| Formula | Space group | measured | Method | Result |
|---|---|---|---|---|
| KAcO2 | P63/mmc | - | r2SCAN | ρ 6.09 g/cm3; energy relative to competing phases 14 meV per atom; cohesive energy per atom 5.28 eV/atom |
| ZnTe | R3m | ZnTe (F-43m): cohesive energy 2.28 eV per atom (printed per chemical bond, four bonds per atom pair); ZnTe (cubic, F-43m): density 5.67 g/cm³ (single crystal) | r2SCAN | ρ 5.61 g/cm3; energy relative to competing phases -398 meV per atom; cohesive energy per atom 2.44 eV/atom |
| LiCuIn2O4 | P-3m1 | - | r2SCAN | ρ 6.18 g/cm3; energy relative to competing phases 29 meV per atom; cohesive energy per atom 4.33 eV/atom |
| ZrI2 | R3m | - | vdW-DF3-opt2 | ρ 6.32 g/cm3; energy relative to competing phases 13 meV per atom |